Simulation summary

β-antimony(III,V) oxide; PBEsol, quasi-harmonic to first order; mean linear thermal expansion at 300 K by PBEsol: 9.5 10⁻⁶/K; mean linear thermal expansion from 300 to 1000 K by PBEsol: 11.1 10⁻⁶/K; mean Grüneisen parameter at 300 K by PBEsol: 0.88
Sn3Br2Cl4 [Amm2]; optB86b-vdW; formation energy: -1.05 eV per atom
LaRu2 [P63/mmc]; PBEsol; density: 10.34 g/cm³; states at Fermi level: 1.05 per eV per atom
BaPaNbO6 [P6_322]; HSE06; computed band gap: 4.93 eV
SrCdSb2 [Pnma]; r2SCAN; density: 6.09 g/cm³; energy above competing phases: 12 meV/atom; cohesive energy: 2.69 eV/atom; states at Fermi level: 0.069 per eV per atom
CsLuI2Cl2 [Cmcm]; r2SCAN+rVV10; formation energy: -1.97 eV per atom
Lu3S4I [Cc]; PBE; density: 5.99 g/cm³; energy above competing phases: 95 meV/atom; cohesive energy: 5.09 eV/atom
CsCaBr2Cl [Imma]; PBE; net magnetic moment: 0.00 μB per atom